Computed values

Ta2Pt4Ni3, (001) film, about 8 Å thick (on the ordered crystal's own axes), with Ru for the outermost Ni | v2-sregTM | density of states N(E) averaged over approximately E_F ± 0.2 eV 1.171 states/eV per atom
tin germanide (Sn5Ge7) [P2], Ge-site P (site 4 of 4), 1 in 14 | r²SCAN | density of states N(E) averaged over approximately E_F ± 0.4 eV 0.157 states/eV per atom
Cu2Sb2S5, sheet | PBEsol | density of states N(E) averaged over approximately E_F ± 0.4 eV 0.532 states/eV per atom
magnesium cadmium zinc selenide (MgCdZnSe3) [P3m1], (11-20) slab, 10.4 Å film | HSE06 | ionisation energy 6.37 eV